When an In atom (bonded to 6 O; 3.89 Å from the defect) at interstitial H (charge -1; as H on metal; nearest metals In at 1.7 Å, In at 1.9 Å, In at 2.7 Å, In at 2.8 Å and In at 3.4 Å) in amorphous InZnO_x (In/Zn = 1/1) is calculated with r2SCAN (remark: not checked against measurements; a learned potential made the glass; usually not the lowest form at this charge; without the cell's charged background, about 0.2 eV higher per unit of positive charge; with the core hole its sign may differ), the In 1s binding energy shift in the initial-state approximation, relative to the In mean in the pristine film is -0.23 eV and the In 1s BE shift (initial state only, same atom, defective minus pristine) is 0.01 eV. We ran r2SCAN on an In atom (bonded to 6 O; 3.77 Å from the defect) at interstitial H (charge +1; as a hydroxyl; nearest metals Ga at 2.5 Å, Ga at 2.6 Å, In at 2.7 Å, In at 3.0 Å and In at 3.0 Å) in amorphous InGaO_x (In/Ga = 1/1) (remark: not checked against measurements; a learned potential made the glass; without the cell's charged background, about 0.2 eV higher per unit of positive charge; with the core hole its sign may differ) and found that its In 1s binding energy shift in the initial-state approximation, relative to the In mean in the pristine film is 0.28 eV and its In 1s BE shift (initial state only, same atom, defective minus pristine) is 0.16 eV. We ran r2SCAN on an In atom (bonded to 6 O; 3.74 Å from the defect) at interstitial H (charge -1; as a hydroxyl; nearest metals In at 2.6 Å, In at 2.6 Å, In at 2.6 Å, In at 2.8 Å and In at 3.1 Å) in amorphous InGaO_x (In/Ga = 3/1) (remark: not checked against measurements; a learned potential made the glass; it may ionize in a larger cell; metals trap two of the electrons, and in HSE06 such forms are almost never as stable as charge +1; includes a lasting rearrangement of the glass; without the cell's charged background, about 0.2 eV higher per unit of positive charge; with the core hole its sign may differ) and found that its In 1s binding energy shift in the initial-state approximation, relative to the In mean in the pristine film is -0.48 eV and its In 1s BE shift (initial state only, same atom, defective minus pristine) is -0.12 eV. We ran r2SCAN on an In atom (bonded to 6 O; 2.93 Å from the defect) at interstitial H (charge +1; as a hydroxyl; nearest metals Zn at 2.3 Å, In at 2.6 Å, Ga at 2.7 Å, In at 2.7 Å and In at 2.9 Å) in amorphous phase of In-Ga-Zn-O with 4:1:1 cation stoichiometry (remark: not checked against measurements; a learned potential made the glass; includes a lasting rearrangement of the glass; without the cell's charged background, about 0.2 eV higher per unit of positive charge; with the core hole its sign may differ) and found that its In 1s binding energy shift in the initial-state approximation, relative to the In mean in the pristine film is 0.10 eV and its In 1s BE shift (initial state only, same atom, defective minus pristine) is 0.06 eV. When an In atom (bonded to 5 O and 1 H; to 6 O without the defect; 1.85 Å from the defect) at an O vacancy holding one H (charge -1; as H on metal; the missing O was bonded to 2 In and 2 Zn; nearest metals Ga at 1.6 Å, In at 1.6 Å, Zn at 2.1 Å, Ga at 3.2 Å and Zn at 3.4 Å) in amorphous phase of In-Ga-Zn-O with 3:1:1 cation stoichiometry is calculated with r2SCAN (remark: not checked against measurements; a learned potential made the glass; it may ionize in a larger cell; metals trap two of the electrons, and in HSE06 such forms are almost never as stable as charge +1; without the cell's charged background, about 0.2 eV higher per unit of positive charge; with the core hole its sign may differ), the In 1s binding energy shift in the initial-state approximation, relative to the In mean in the pristine film is -0.15 eV and the In 1s BE shift (initial state only, same atom, defective minus pristine) is -0.14 eV. When an In atom (neighbours O at 2.09, 2.10, 2.14 and 2.45 Å; H at 1.79 Å; nearest metal Ga at 3.14 Å; 1.79 Å from the defect) at interstitial H (charge -1; as H on metal; nearest metals In at 1.8 Å, Zn at 2.0 Å, Ga at 2.9 Å, Ga at 3.0 Å and Ga at 3.2 Å) in amorphous InGaZnO4 is calculated with r2SCAN (remark: not checked against measurements; a learned potential made the glass; usually not the lowest form at this charge; includes a lasting rearrangement of the glass; without the cell's charged background, about 0.2 eV higher per unit of positive charge; with the core hole its sign may differ), the In 1s binding energy shift in the initial-state approximation, relative to the In mean in the pristine film is 0.04 eV and the In 1s BE shift (initial state only, same atom, defective minus pristine) is 0.11 eV. When an In atom (with a share of the trapped electrons; neighbours O at 2.11, 2.20, 2.21 and 2.22 Å; nearest metal In at 3.11 Å; 1.69 Å from the defect) at an O vacancy (charge 0; the missing O was bonded to 3 In; nearest metals In at 1.7 Å, In at 2.0 Å, In at 2.6 Å, In at 3.8 Å and In at 3.8 Å) in non-crystalline In2O3 is calculated with r2SCAN (remark: not checked against measurements; a learned potential made the glass; it may ionize in a larger cell; with the core hole its sign may differ), the In 1s binding energy shift in the initial-state approximation, relative to the In mean in the pristine film is 0.37 eV and the In 1s BE shift (initial state only, same atom, defective minus pristine) is 0.66 eV. When an In atom (bonded to 5 O; 3.43 Å from the defect) at an O vacancy holding two H (charge 0; as two H on metals; the missing O was bonded to 2 In, 1 Ga and 1 Zn; nearest metals Zn at 1.9 Å, In at 2.2 Å, Ga at 2.3 Å, In at 2.6 Å and Zn at 3.1 Å) in amorphous phase of In-Ga-Zn-O with 2:1:2 cation stoichiometry is calculated with r2SCAN (remark: not checked against measurements; a learned potential made the glass; includes a lasting rearrangement of the glass; with the core hole its sign may differ), the In 1s binding energy shift in the initial-state approximation, relative to the In mean in the pristine film is 0.27 eV and the In 1s BE shift (initial state only, same atom, defective minus pristine) is 0.28 eV. When an In atom (bonded to 5 O and 1 H; to 5 O without the defect; 2.14 Å from the defect) at an O vacancy holding one H (charge -1; as H on metal; the missing O was bonded to 1 In and 2 Zn; nearest metals Zn at 1.6 Å, Zn at 1.9 Å, In at 2.0 Å, Zn at 3.0 Å and Zn at 3.1 Å) in amorphous In-Ga-Zn oxide (In:Ga:Zn = 1:1:2) is calculated with r2SCAN (remark: not checked against measurements; a learned potential made the glass; it may ionize in a larger cell; metals trap two of the electrons, and in HSE06 such forms are almost never as stable as charge +1; without the cell's charged background, about 0.2 eV higher per unit of positive charge; with the core hole its sign may differ), the In 1s binding energy shift in the initial-state approximation, relative to the In mean in the pristine film is 0.02 eV and the In 1s BE shift (initial state only, same atom, defective minus pristine) is -0.07 eV. We ran r2SCAN on an In atom (bonded to 6 O; 3.47 Å from the defect) at an O vacancy (charge 0; the missing O was bonded to 2 In and 1 Zn; nearest metals In at 1.7 Å, In at 1.9 Å, Zn at 2.1 Å, In at 3.4 Å and In at 3.5 Å) in amorphous phase of In-Ga-Zn-O with 10:1:1 cation stoichiometry (remark: not checked against measurements; a learned potential made the glass; it may ionize in a larger cell; with the core hole its sign may differ) and found that its In 1s binding energy shift in the initial-state approximation, relative to the In mean in the pristine film is -0.24 eV and its In 1s BE shift (initial state only, same atom, defective minus pristine) is 0.09 eV. When an In atom (bonded to 5 O; 2.89 Å from the defect) at interstitial H (charge +1; as a hydroxyl; nearest metals Zn at 2.3 Å, In at 2.6 Å, In at 2.7 Å, In at 2.8 Å and In at 2.9 Å) in amorphous phase of In-Ga-Zn-O with 5:1:3 cation stoichiometry is calculated with r2SCAN (remark: not checked against measurements; a learned potential made the glass; without the cell's charged background, about 0.2 eV higher per unit of positive charge; with the core hole its sign may differ), the In 1s binding energy shift in the initial-state approximation, relative to the In mean in the pristine film is -0.28 eV and the In 1s BE shift (initial state only, same atom, defective minus pristine) is -0.04 eV. We ran r2SCAN on an In atom (bonded to 6 O; 3.97 Å from the defect) at interstitial H (charge -1; as H on metal; nearest metals Zn at 1.6 Å, In at 2.0 Å, In at 2.4 Å, Zn at 2.8 Å and Ga at 3.7 Å) in amorphous In-Ga-Zn oxide (In:Ga:Zn = 2:1:1) (remark: not checked against measurements; a learned potential made the glass; usually not the lowest form at this charge; includes a lasting rearrangement of the glass; without the cell's charged background, about 0.2 eV higher per unit of positive charge; with the core hole its sign may differ) and found that its In 1s binding energy shift in the initial-state approximation, relative to the In mean in the pristine film is -0.21 eV and its In 1s BE shift (initial state only, same atom, defective minus pristine) is -0.03 eV. When an In atom (bonded to 4 O; to 5 O without the defect; 2.46 Å from the defect) at an O vacancy holding two H (charge +2; as one H on metal and a hydroxyl; the missing O was bonded to 2 In and 2 Zn; nearest metals Zn at 1.8 Å, Zn at 2.3 Å, In at 2.5 Å, In at 2.6 Å and Zn at 2.8 Å) in amorphous In-Zn oxide (In:Zn = 1:3) is calculated with r2SCAN (remark: not checked against measurements; a learned potential made the glass; without the cell's charged background, about 0.2 eV higher per unit of positive charge; with the core hole its sign may differ), the In 1s binding energy shift in the initial-state approximation, relative to the In mean in the pristine film is 0.10 eV and the In 1s BE shift (initial state only, same atom, defective minus pristine) is 0.22 eV. We ran r2SCAN on an In atom (bonded to 6 O; 2.59 Å from the defect) at interstitial H (charge +1; as a hydroxyl; nearest metals Ga at 2.5 Å, In at 2.6 Å, In at 2.6 Å, In at 2.9 Å and In at 2.9 Å) in amorphous InGaO_x (In/Ga = 1/2) (remark: not checked against measurements; a learned potential made the glass; includes a lasting rearrangement of the glass; without the cell's charged background, about 0.2 eV higher per unit of positive charge; with the core hole its sign may differ) and found that its In 1s binding energy shift in the initial-state approximation, relative to the In mean in the pristine film is 0.57 eV and its In 1s BE shift (initial state only, same atom, defective minus pristine) is 0.21 eV. When an In atom (bonded to 5 O and 1 H; to 6 O without the defect; 2.24 Å from the defect) at interstitial H (charge -1; as H on metal; nearest metals Ga at 1.6 Å, In at 2.2 Å, Zn at 3.2 Å, Zn at 3.3 Å and Zn at 3.3 Å) in amorphous phase of In-Ga-Zn-O with 3:1:2 cation stoichiometry is calculated with r2SCAN (remark: not checked against measurements; a learned potential made the glass; usually not the lowest form at this charge; without the cell's charged background, about 0.2 eV higher per unit of positive charge; with the core hole its sign may differ), the In 1s binding energy shift in the initial-state approximation, relative to the In mean in the pristine film is 0.07 eV and the In 1s BE shift (initial state only, same atom, defective minus pristine) is 0.34 eV. We ran r2SCAN on an In atom (bonded to 5 O and 1 H; to 6 O without the defect; 1.96 Å from the defect) at an O vacancy holding two H (charge +2; as one H on metal and a hydroxyl; the missing O was bonded to 3 In and 1 Ga; nearest metals In at 2.1 Å, Ga at 2.1 Å, In at 2.4 Å, In at 2.6 Å and In at 3.3 Å) in amorphous In-Ga oxide (In:Ga = 2:1) (remark: not checked against measurements; a learned potential made the glass; without the cell's charged background, about 0.2 eV higher per unit of positive charge; with the core hole its sign may differ) and found that its In 1s binding energy shift in the initial-state approximation, relative to the In mean in the pristine film is 0.63 eV and its In 1s BE shift (initial state only, same atom, defective minus pristine) is 0.14 eV. We ran r2SCAN on an In atom (bonded to 5 O and 1 H; to 5 O without the defect; 2.02 Å from the defect) at an O vacancy holding two H (charge 0; as two H on metals; the missing O was bonded to 4 In; nearest metals In at 2.1 Å, In at 2.2 Å, In at 2.7 Å, In at 3.0 Å and In at 3.5 Å) in amorphous InZnO_x (In/Zn = 2/1) (remark: not checked against measurements; a learned potential made the glass; the structure isn't a minimum in HSE06; with the core hole its sign may differ) and found that its In 1s binding energy shift in the initial-state approximation, relative to the In mean in the pristine film is 0.02 eV and its In 1s BE shift (initial state only, same atom, defective minus pristine) is -0.26 eV. We ran r2SCAN on an In atom (bonded to 5 O; 3.90 Å from the defect) at an O vacancy holding two H (charge 0; as two H on metals; the missing O was bonded to 1 In and 2 Ga; nearest metals Ga at 1.8 Å, In at 2.1 Å, Ga at 2.5 Å, Zn at 3.3 Å and Ga at 3.4 Å) in amorphous phase of In-Ga-Zn-O with 2:3:1 cation stoichiometry (remark: not checked against measurements; a learned potential made the glass; with the core hole its sign may differ) and found that its In 1s binding energy shift in the initial-state approximation, relative to the In mean in the pristine film is 0.16 eV and its In 1s BE shift (initial state only, same atom, defective minus pristine) is -0.04 eV.